Calculated properties

Al(CH3)2_ad on the CoAl(110) facet terminated by both Al and Co and already bearing CH3 at a surface density of 6.6 nm⁻², surface cell area 0.91 nm²
functional: rev-vdW-DF2
remark: the layer rearranges into a higher form than its reference, and a lower one may exist; an adsorbed state may be short-lived
shortest Al-Co distance (adsorbate Al, surface Co): 2.51 angstrom
shortest Al(adsorbate)–Al(surface) bond length: 2.89 angstrom
adsorbate Al–C bond length: 2.00 angstrom
adsorbate C–H bond length: 1.10 angstrom